DFT results

AgInTe2 (Pca21) by r²SCAN -> energy relative to the Pna21 ordering 59.66 meV atom⁻¹
beryllium silicon nitride (Pmn2₁) by PBEsol -> energy relative to the Pna21 ordering 134.5 meV atom⁻¹
BeZnTe2 (Pm), Pm order with 58% unlike pairs by AM05 (remark: doubtful: it includes the strain energy of another functional's geometry) -> energy relative to the Pna21 ordering 9.450 meV atom⁻¹